[r²SCAN+rVV10] ZrSe2S (No. 11), (1 0 0) slab, terminated by Se over S: energy of filled surface states above the top of the valence band = 0.18 eV, azimuthally averaged tensile surface stress = -0.2 N/m
[r²SCAN+rVV10] In2SnTe (No. 122), (1 0 1) slab, terminated by a half-occupied layer of In over Te: energy of filled surface states above the top of the valence band = 0.11 eV, azimuthally averaged tensile surface stress = 1.0 N/m
[DFT (r2SCAN)] Zn4B6O12S (No. 217), (1 1 0) slab, terminated by a half-occupied layer of B over 2 O: energy of filled surface states above the top of the valence band = 0.92 eV, unoccupied surface-state depth (E_c − E_ss) = 0.31 eV, azimuthally averaged tensile surface stress = -0.3 N/m
[DFT (r2SCAN)] wurtz-stannite Li2CdSiS4, (1 2 0) slab, terminated by Li over S, Cd, a half-occupied layer of S and S: energy of filled surface states above the top of the valence band = 0.14 eV, azimuthally averaged tensile surface stress = 0.1 N/m